Simulation summary

| crystal | space group | system | theory | remark | result |
|---|---|---|---|---|---|
| indium gallium zinc oxide | R3m | fluorine on the oxygen site, 1 × 10²⁰ cm⁻³ defects of charge +1 on oxygen sites surrounded by 1 Ga and 3 Zn, ordered structural model, phonon scattering by carriers ignored, mean over crystal directions | r²SCAN + T-matrix and Boltzmann transport | this method missed its lab check on dopants that give free carriers; the defect's scattering is probably a little low; the real, disordered material conducts heat much less well | κ_lat at 300 K with boundary scattering (L = 20 nm) 5.23 W/m-K; κ_lat at 300 K with boundary scattering (L = 100 nm) 8.94 W/m-K; κ_lat at 300 K with boundary scattering (L = 1000 nm) 14.9 W/m-K |
| tetragonal (P42/nmc) HfO2 with Sc on 12.5% of the cation sites and compensating vacancies on 3.12% of the O sites | - | clamped to the polar phase's (111) plane at +2% biaxial strain, in its own lowest orientation, one quasi-random Hf28Sc4O62 cell | DFT (PBEsol) | not checked against measurements; the tetragonal cell is distorted, and is tetragonal only on average | average high-frequency dielectric constant ε∞ 5.04 |
| tin-doped P6₃mc ZnO with 2.08% substitution on the zinc sublattice (8.8×10²⁰ dopant atoms/cm³) | - | without spin-orbit coupling, periodic arrangement of neutral dopant atoms, undoped bulk r2SCAN cell dimensions | TASK on r²SCAN geometries | not checked against measurements | doping-induced valence band edge shift (aligned at the host cores) -0.011 eV; unfolded weight at the valence band edge Ev 96 %; Sn contribution to the valence band maximum 0.1 % |
| Al(CH₃)₃_ads on molybdenum (110) | - | - | optB88-vdW//rev-vdW-DF2 | the same calculation in rev-vdW-DF2 missed its lab check on binding energies; some starts fell apart, so it may be short-lived | adsorption Gibbs free energy ΔG_ads(T, p) at T = 200 °C and p = 10 Pa, harmonic approximation -0.33 eV; adsorption Gibbs free energy ΔG_ads(T, p) at T = 300 °C and p = 10 Pa, harmonic approximation -0.03 eV; adsorption Gibbs free energy ΔG_ads(T, p) at T = 400 °C and p = 10 Pa, harmonic approximation 0.27 eV |